With PBEsol (partly with r²SCAN force constants) + T-matrix and Boltzmann transport, we obtain for V on C's site in 4H-SiC (P63mc) (4H polytype, quasi-cubic (k) C site, neutral, 3 unpaired electrons, V relaxed off the site, like an interstitial beside a vacancy, 1e20 defects/cm³, averaged over directions) (remark: the same calculation in r2SCAN missed its lab check; leaves out scattering by the defect's spin or reorientation; from a small supercell, whose images affect the defect strongly) a thermal conductivity (lattice part, 200 K) of 262 W/(m K), a thermal conductivity (lattice part, 400 K) of 114 W/(m K) and a thermal conductivity (lattice part, 600 K) of 78.6 W/(m K). Calculations on a Mo_C center in diamond (carbon) (defect conc. 1E20/cm³, zero charge, 2 unpaired e⁻) with PBEsol (partly with r²SCAN force constants) + T-matrix and Boltzmann transport (remark: the same calculation in r2SCAN missed its lab check; leaves out scattering by the defect's spin or reorientation; from a small supercell, whose images affect the defect strongly) yield a thermal conductivity (lattice part, 200 K) of 644 W/(m K), a thermal conductivity (lattice part, 400 K) of 435 W/(m K) and a thermal conductivity (lattice part, 600 K) of 389 W/(m K). Calculations on a Nb_Mg center in MgO (magnesia) (Fm-3m) (1E20 defects/cc, defect charge +3, free-carrier scattering off) with HSE06 (partly with r²SCAN force constants) + T-matrix and Boltzmann transport (remark: the same calculation in r2SCAN missed its lab check on dopants that give free carriers; the defect's scattering is probably a little low) yield a thermal conductivity (lattice part, 200 K) of 54.4 W/(m K), a thermal conductivity (lattice part, 400 K) of 29.3 W/(m K) and a thermal conductivity (lattice part, 600 K) of 20.0 W/(m K). With HSE06 (partly with r²SCAN force constants) + T-matrix and Boltzmann transport, we obtain for a H_O center in β-gallia (1×10²⁰ cm⁻³ defects of charge +1 on threefold O sites shared by two Ga-centered tetrahedra, ignoring phonon scattering by free carriers, mean over all directions) (remark: the same calculation in r2SCAN missed its lab check on dopants that give free carriers; the defect's scattering is probably a little low) a thermal conductivity (lattice part, 200 K) of 23.9 W/(m K), a thermal conductivity (lattice part, 400 K) of 11.0 W/(m K) and a thermal conductivity (lattice part, 600 K) of 7.25 W/(m K). Calculations on Ta on Si's site in diamond cubic Si (Fd-3m) (neutral, 1 unpaired electron, 1e20 defects/cm³) with r²SCAN + T-matrix and Boltzmann transport (remark: this method missed its lab check; leaves out scattering by the defect's spin or reorientation; rough, as its electronic state depends on the k-points; sensitive to a small gap between the defect's levels) yield a thermal conductivity (lattice part, 200 K) of 63.1 W/(m K), a thermal conductivity (lattice part, 400 K) of 41.0 W/(m K) and a thermal conductivity (lattice part, 600 K) of 31.1 W/(m K). Calculations on Ni on Al's site in α-Al2O3 (R-3c) (charge -1, 2 unpaired electrons, no free-carrier scattering, 1e20 defects/cm³, averaged over directions) with r²SCAN + T-matrix and Boltzmann transport (remark: this method missed its lab check on dopants that give free carriers; the defect's scattering is probably a little low; leaves out scattering by the defect's spin or reorientation) yield a thermal conductivity (lattice part, 200 K) of 59.7 W/(m K), a thermal conductivity (lattice part, 400 K) of 24.2 W/(m K) and a thermal conductivity (lattice part, 600 K) of 15.9 W/(m K). With r²SCAN + T-matrix and Boltzmann transport, we obtain for a Fe_i center in zinc-blende gallium(III) arsenide (F-43m) (defect conc. 1E20/cm³, zero charge, 2 unpaired e⁻) (remark: this method missed its lab check; leaves out scattering by the defect's spin or reorientation) a thermal conductivity (lattice part, 200 K) of 38.6 W/(m K), a thermal conductivity (lattice part, 400 K) of 21.5 W/(m K) and a thermal conductivity (lattice part, 600 K) of 14.8 W/(m K). With HSE06 (partly with r²SCAN force constants) + T-matrix and Boltzmann transport, we obtain for a Na_In center in ZnInGaO4 (indium gallium zinc oxide) (R3m) (ordered structure, charge state -2, phonon-carrier scattering neglected, defect concentration 1×10²⁰ cm⁻³, directionally averaged) (remark: the same calculation in r2SCAN missed its lab check on dopants that give free carriers; the defect's scattering is probably a little low; the change in the bonds probably reaches beyond the atoms calculated; the real, disordered material conducts heat much less well) a thermal conductivity (lattice part, 200 K) of 34.8 W/(m K), a thermal conductivity (lattice part, 400 K) of 15.7 W/(m K) and a thermal conductivity (lattice part, 600 K) of 10.2 W/(m K).